How well do first-principles methods describe PuP2O7 (Pa-3)?

Density. Calculations give 4.03 g/cm³ with r2SCAN+U and 4.07 g/cm³ with DFT-r2SCAN. In the lab it is 4.37 g/cm³ (cubic).